Calculated properties

When the band of the Si-H stretch of SiH3 bonded to O (the lower in wavenumber of 2 such; one mode per cell) at the reacting site before the step O-SiH3* + H2O → O-SiH2(OH)* + H2 (earlier: SiH3(NiPr2) binds at O-H and loses NiPr2 as HNiPr2) on hydroxylated (101) face of α-cristobalite SiO2 with 4.9 OH nm⁻² present as single silanols (1.6 nm² cell) is calculated with r2SCAN+rVV10 (remark: not checked against measurements), the IR band intensity per simulation cell (electric field along the surface normal) is 0.1 km/mol.